First-principles data

1. Ga$_5$AgTa$_2$ (#123): SevenNet-0 (machine-learned potential) formation energy per atom 0.00 eV per atom
2. Sn5GeSi4C2 (Cm): HSE06 formation energy per atom 0.38 eV per atom
3. Lu4HfZrN6 (C2/m): SOGGA11 (remark: doubtful: it includes the strain energy of another functional's geometry) formation energy per atom -1.78 eV per atom
4. VAs$_4$ (#15): r²SCAN formation energy per atom -0.17 eV per atom
5. InBr3 (C2/m): SevenNet-l3i5+D3(BJ) (machine-learned potential) formation energy per atom -1.07 eV per atom [observed: formation enthalpy -429 kJ/mol (298 K)]
6. ScLaO$_3$ (#161): r2SCAN+D3(BJ) formation energy per atom -3.87 eV per atom
7. Hf4Al3 (P6/mmm): HSE06 formation energy per atom -0.44 eV per atom
8. NbZrP$_2$ (#160): optPBE-vdW formation energy per atom -1.08 eV per atom
9. AlTlLi$_2$Se$_2$S$_2$ (#5): r2SCAN+rVV10 formation energy per atom -1.07 eV per atom
10. CuAlSeS (Cc): r2SCAN+SOC formation energy per atom -0.87 eV per atom
11. RuAg$_2$Br$_6$ (#148): PBEsol (remark: doubtful: it includes the strain energy of another functional's geometry) formation energy per atom -0.43 eV per atom
12. Zr$_2$TaCN$_2$ (#107): PBEsol formation energy per atom -1.37 eV per atom
13. AgZrTi (#107): LDA formation energy per atom -0.09 eV per atom
14. NbRu2Pt (P4/mmm): r²SCAN formation energy per atom -0.44 eV per atom
15. ordered Hf$_{0.5}$Ti$_{1.5}$TaN$_3$ (#187): HSE06 formation energy per atom -1.55 eV per atom
16. ordered In$_{0.5}$Al$_{1.5}$BP$_3$ (#156): r²SCAN formation energy per atom -0.29 eV per atom
17. Li$_3$FrS$_2$ (#164): r²SCAN formation energy per atom -1.17 eV per atom
18. B$_5$P$_3$BiSb (#160): PBEsol formation energy per atom 0.17 eV per atom
19. Al$_9$Nb$_2$Ta (#69): WC formation energy per atom -0.39 eV per atom
20. ordered Mg$_{0.25}$Zn$_{0.75}$Te (#215): r²SCAN formation energy per atom -0.67 eV per atom
21. TlAgTe (#62): r²SCAN formation energy per atom -0.26 eV per atom [observed: formation enthalpy -62.8 kJ/mol (298 K, EMF)]
22. ScB$_2$C$_2$ (#140): PBEsol formation energy per atom -0.41 eV per atom
23. Al$_2$AgAsSe$_2$ (#119): PET-OMat-S (machine-learned potential) formation energy per atom -0.55 eV per atom
24. MoN$_2$ (#227): r²SCAN (remark: doubtful) formation energy per atom -0.12 eV per atom